| crystal | space group | case | functional | result |
|---|---|---|---|---|
| hexagonal LaRh₂Zn₃ | P6/mmm | uniaxial strain ε = +1% along [11̄00] | r2SCAN | density of states within about 0.2 eV of the Fermi level 0.477 states/eV per atom; energy relative to the unstrained cell 0.373 meV/atom; uniaxial stress, positive in tension 0.747 GPa |
| monoclinic AgSbS | C2/m | 1.5 GPa | r2SCAN | lowest optical phonon at the zone centre (negative if imaginary) 26.79 cm⁻¹ |